First-principles data

PBEsol gives the P_N defect (site 3 of 3) in Ti₅NbC₃N₃ (P3m1) (1 in every 12 substituted) a substitution energy E_sub of 3.46 eV.
SCAN+rVV10 gives the Sn_Sb defect (site 3 of 3) in Ga₇AsSb₆ (Imm2) (1 in every 12 substituted) (remark: doubtful: it includes the strain energy of another functional's geometry) a substitution energy E_sub of 0.56 eV.